Calculated properties

Rh4NiSi2 (space group R-3m) | PET-OMat-S (machine-learned potential) | volume per atom: 14 A^3/atom
Cu2CdGeS3Se (space group Cm) | HSE06 | minimum distance between any two atoms: 2.243 angstrom